According to r2SCAN, a C vacancy with 3 N in place of 3 Si beside it near the interface of SiO2 on the polar faces of 4H-SiC (depth 3.8 Å in the 4H-SiC, SiO2 on Si-face (0001), interface 1) (remark: one site in one model; shallow levels aren't counted; the defect moves or rebonds away from this site; includes a wider rearrangement of the stack; probably a metastable form; a broken-symmetry spin state) has a stable charge state at the VBM of 4H-SiC of 3 e and a stable charge q for a Fermi energy at the 4H-SiC conduction-band edge of -3 e.